- ordered Hf<sub>0.5</sub>Zr<sub>0.5</sub>O<sub>2</sub> (No. 7), C–C defect pair (C<sub>O</sub>–C<sub>O</sub>), polar orthorhombic phase, Hf and Zr in alternate (001) planes, charge +2, on the O site with 2 Hf at 2.04 to 2.13 Å and 1 Zr at 2.17 Å and the O site with 2 Hf at 2.04 to 2.14 Å and 1 Zr at 2.17 Å, atom: Hf with 5 O at 1.96 to 2.16 Å and 2 C at 2.29 to 2.31 Å, 2.3 Å from the defect: HSE06 ΔSCF on r²SCAN geometries (remark: such values missed their lab check, which had only other elements; the frozen core may make Hf's shifts 10 to 20% too large) Hf 4f core-level shift (CLS) referenced to the ideal bulk crystal 0.19 eV
- monoclinic-phase (001) HfO<sub>2</sub> on top of a-SiO<sub>2</sub>, Hf atom (bonded to 5 O at 2.02 to 2.44 Å and 1 Hf at 3.73 Å; 2.1 Å from the defect's centre; 1.5 Å into the monoclinic HfO2 from the interface) at an O vacancy (charge -2; 1.8 Å into the monoclinic HfO2 from the interface) in a stack: PBEsol ΔSCF on HSE06 geometries (remark: atoms' shifts narrowly missed their lab check; one small model of the interface; a final state kept from drawing electrons into an empty level; the frozen core made Hf's shifts 21% too large in test molecules) ΔE<sub>B</sub>(Hf 4f) relative to the same atom in the defect-free system -1.59 eV, initial-state part of the defect-induced Hf 4f BE shift (same atom, with vs. without the defect) -0.76 eV, Hf 4f ΔBE, final-state part (with defect minus without, same atom) -0.83 eV
- monoclinic HfO<sub>2</sub> (No. 14), P-for-O substitution (P<sub>O</sub>), charge -1, on the O site with 3 Hf at 2.04 to 2.14 Å, atom: Hf with 6 O at 2.05 to 2.35 Å and 1 P at 2.38 Å, 2.4 Å from the defect: HSE06 ΔSCF on r²SCAN geometries (remark: such values missed their lab check, which had only other elements; the frozen core may make Hf's shifts 10 to 20% too large) Hf 4f core-level shift (CLS) referenced to the ideal bulk crystal -0.97 eV
- TiN(001)/monoclinic HfO<sub>2</sub>(010)/TiN(001) capacitor with excess oxygen (7.5 atoms/nm²), Hf atom (bonded to 8 O at 2.08 to 2.38 Å; 3.2 Å into the monoclinic HfO2(010) from the electrode's outer plane) in a stack: PBEsol ΔSCF on r²SCAN geometries (remark: atoms' shifts narrowly missed their lab check; one small model of the interface; the shift's zero is unsure by a few tenths of an eV; the frozen core made Hf's shifts 21% too large in test molecules) Hf 4f CLS vs. mean BE in m-HfO<sub>2</sub>(010) at 3–5.5 Å from the metal 0.25 eV, initial-state Hf 4f CLS vs. the mean line in m-HfO<sub>2</sub>(010) 3–5.5 Å from the metal 0.39 eV, final-state (screening) contribution to the Hf 4f binding energy shift with respect to the average in monoclinic HfO<sub>2</sub>(010) at 3–5.5 Å from the metal -0.14 eV
- amorphous SiO<sub>2</sub> with an orthorhombic Hf<sub>0.5</sub>Zr<sub>0.5</sub>O<sub>2</sub>(100) overlayer, Hf atom (bonded to 7 O at 1.93 to 2.26 Å; 2.7 Å from the defect's centre; 1.3 Å into the orthorhombic Hf0.5Zr0.5O2 from the interface) at interstitial H (charge +1; 4.0 Å into the orthorhombic Hf0.5Zr0.5O2 from the interface) in a stack: PBEsol ΔSCF on HSE06 geometries (remark: atoms' shifts narrowly missed their lab check; one small model of the interface; the alloy is an ordered stand-in; the frozen core made Hf's shifts 21% too large in test molecules) core-level Hf 4f binding-energy shift (relative to the mean line inside the orthorhombic Hf0.5Zr0.5O2 without the defect) 0.18 eV, initial-state part of the Hf 4f shift (relative to the mean line inside the orthorhombic Hf0.5Zr0.5O2 without the defect) 0.07 eV, Hf 4f final-state shift relative to the mean line of the defect-free orthorhombic Hf<sub>0.5</sub>Zr<sub>0.5</sub>O<sub>2</sub> interior 0.11 eV
- amorphous HfO<sub>2</sub> film on amorphous Al<sub>2</sub>O<sub>3</sub>, Hf atom (bonded to 5 O at 1.91 to 2.13 Å; 2.5 Å from the defect's centre; 0.5 Å into the amorphous HfO2 from the interface) at an O vacancy (charge +2; 1.9 Å into the amorphous Al2O3 from the interface) in a stack: PBEsol ΔSCF on HSE06 geometries (remark: atoms' shifts narrowly missed their lab check; one small model of the interface; includes a wider rearrangement of the stack; the frozen core made Hf's shifts 21% too large in test molecules) ΔE<sub>B</sub>(Hf 4f) referenced to the average line position inside the a-HfO<sub>2</sub> layer without the defect 0.51 eV, Hf 4f initial-state shift with respect to the average binding energy in the interior of the amorphous HfO<sub>2</sub> without the defect 0.31 eV, core-hole relaxation contribution to the Hf 4f chemical shift vs. the defect-free a-HfO<sub>2</sub> interior average 0.20 eV